Calculated properties

PZT 50/50 (P4/mcc, tetragonal) by DFT (PBEsol) -> atomic volume 13.0 A^3/atom
EuCaHfTiO$_6$ (F$\bar{4}$3m, cubic) by DFT (PBE) -> heat of formation -3.20 eV per atom
molybdenum disulphide, isolated sheet, +1.2% biaxial strain in its plane by DFT (PBEsol) -> conduction band minimum below the vacuum level 4.33 eV
GeSc$_3$SbS$_7$ (P3m1, trigonal) by rVV10 -> theoretical E$_g$^dir 1.324 eV
WMoSSe$_3$ (Cm, monoclinic) by GFN1-xTB (tight binding) -> theoretical E$_g$^dir 1.477 eV
Ni3PtSi4 (Pm), +4.5% shear strain between [100] and [010] by PET-MAD-S 1.6 (machine-learned potential) -> strain energy E$_s$ 8.357 meV per atom, shearing stress 4.669 GPa
BiGe2SbTe5 (P3m1) by DFT-LDA -> conduction-band effective mass 0.09 m0
ZrSn$_2$Si$_3$O$_{12}$ (P1, triclinic) by DFT (PBEsol) -> atomic volume 14.8 A^3/atom
PZO (Cmcm, orthorhombic), +1.6% uniaxial strain along [100] by DFT (r2SCAN) -> lattice parameter a 8.340 Å, length of lattice vector b 8.285 Å, lattice parameter c 8.276 Å, density 8.047 g/cm3, average nearest-neighbor distance 2.195 Å, shortest bond length from Pb to its first coordination sphere 2.493 Å; vs experiment: unstrained PbZrO3 (Pbam): density 8.3 g/cm³
CsSbP$_2$O$_8$ (P$\bar{3}$, trigonal), -0.8% uniaxial strain along [0001] by DFT (r2SCAN) -> conduction-band effective mass 1.05 m0
AlBN$_2$ (Cm, monoclinic), at 4 GPa by rev-vdW-DF2 -> theoretical E$_g$^dir 2.373 eV
Ti$_7$V (P$\bar{6}$m2, hexagonal), +2% biaxial strain in the (0001) plane by DFT (PBEsol) -> lattice parameter a 2.932 Å, lattice parameter c 17.80 Å, density 4.839 g/cm3, average nearest-neighbor distance 2.771 Å, shortest bond length from V to its first coordination sphere 2.677 Å, maximum first-shell V–neighbour separation r$_{max}$ 2.932 Å
Cs$_2$PbSnBr$_6$ (P4/m, tetragonal) by PET-OMat-S+D3(BJ) (machine-learned potential) -> heat of formation -1.53 eV per atom
BaPb3Al2Ta2O12 (I4mm) by DFT (PBEsol) -> isotropic shear modulus μ (Hill approximation) 110.1 GPa, polycrystalline Young's modulus (Hill) 275.4 GPa, elastic constant C$_{11}$ 345.8 GPa, elastic constant C$_{12}$ 116.1 GPa, elastic constant C$_{13}$ 114.6 GPa
Mn$_2$Bi$_2$Pb$_4$O$_{13}$ (Imm2, orthorhombic) by DFT (r2SCAN) -> max. atomic spin moment m$_s$ 2.920 Bohr magnetons
Sn3Ge3N8 (Pm), -1.5% biaxial strain in the (001) plane by DFT (PBEsol) -> conduction-band effective mass 0.17 m0